Calculated properties

reaction TiCpCl3* → TiCl3* + (Cp)* on Si-terminated C54-TiSi2(111) precovered with 7.3 CH3 per nm², in-plane cell area 1.36 nm² by harmonic transition-state theory on optB88-vdW//rev-vdW-DF2 (remark: the same calculation in rev-vdW-DF2 missed its lab check on clean surfaces' barriers; the surface itself rearranges; counts from the reactant's rearranged layer; the top may be too high, as its layer is in a higher form than the reactant's; may include a further rebuilding of the surface; only an estimate, as no saddle converged; may be too fast, as any rise to the separated fragments isn't counted) => log10 of the reactive sticking coefficient at 300 °C, neglecting site blocking by the layer -22.3
CH3CH(CH3)OH* dissociation to CH3CH(CH3)O* + H* on CH2CHCH2/Ir(111) with 2.9 CH2CHCH2 species/nm², in-plane cell area 1.03 nm² by harmonic transition-state theory on RPBE//rev-vdW-DF2 (remark: any barrier to entering the layer is left out; may be too fast, as any rise to the separated fragments isn't counted) => log10 of the reactive sticking coefficient at 300 °C, neglecting site blocking by the layer -17.3
the reaction AlH(CH3)2* → AlH(CH3)* + CH3* on Al/Ni-terminated NiAl(110) precovered with 3.7 (Cp) per nm², 1.64 nm² cell by harmonic transition-state theory on r²SCAN+rVV10//rev-vdW-DF2 (remark: the same calculation in rev-vdW-DF2 missed its lab check on clean surfaces' barriers; the barrier may be far too high, as the path may not begin at the reactant's lowest pose; any barrier to entering the layer is left out) => log10 of the reactive sticking coefficient at 300 °C, neglecting site blocking by the layer 0.0
CH3CH(CH3)OH* dissociation to CH3CH(CH3)O* + H* on CH2CHCH2/Mo(110) with 2.7 CH2CHCH2 species/nm², in-plane cell area 1.12 nm² by harmonic transition-state theory on RPBE//rev-vdW-DF2 (remark: the barrier may be too high, as the path starts above the reactants' lowest state; any barrier to entering the layer is left out; may be too fast, as any rise to the separated fragments isn't counted) => log10 of the reactive sticking coefficient at 300 °C, neglecting site blocking by the layer -11.1
the reaction Si2H6* → 2 SiH3* on Ru(0001) precovered with 2.5 acac per nm², 1.59 nm² cell, acac: acetylacetonate by harmonic transition-state theory on optB88-vdW//rev-vdW-DF2 (remark: the same calculation in rev-vdW-DF2 missed its lab check on clean surfaces' barriers; any barrier to entering the layer is left out) => log10 of the reactive sticking coefficient at 300 °C, neglecting site blocking by the layer 0.0
elementary step BH3* → BH2* + H* on Cl-covered Rh(211) with 5.6 preadsorbed Cl atoms per nm², in-plane cell area 1.07 nm² by harmonic transition-state theory on rev-vdW-DF2 (remark: this method missed its lab check on clean surfaces' barriers; any barrier to entering the layer is left out) => log10 of the reactive sticking coefficient at 300 °C, neglecting site blocking by the layer 0.0
reaction Co(tmeda)Cl2* → Co(tmeda)Cl* + Cl* on Co/Si-terminated CoSi(100) precovered with 14.1 Si per nm², 1.56 nm² cell, tmeda: tetramethylethylenediamine by harmonic transition-state theory on optB88-vdW//rev-vdW-DF2 (remark: the same calculation in rev-vdW-DF2 missed its lab check on clean surfaces' barriers; the surface itself rearranges; may be too fast, as any rise to the separated fragments isn't counted) => reactive sticking coefficient at 300 °C (log10) 0.0
the reaction AlI3* → AlI2* + I* on Al-terminated θ-CuAl2(001) precovered with 2.2 acac per nm², 1.83 nm² cell, acac: acetylacetonate by harmonic transition-state theory on optB88-vdW//rev-vdW-DF2 (remark: the same calculation in rev-vdW-DF2 missed its lab check on clean surfaces' barriers; the layer has a lower arrangement that the search missed; the surface itself rearranges; the layer rearranges into a higher form than its reference, and a lower one may exist; may be too fast, as any rise to the separated fragments isn't counted) => log10 of the reactive sticking coefficient at 300 °C, neglecting site blocking by the layer 0.0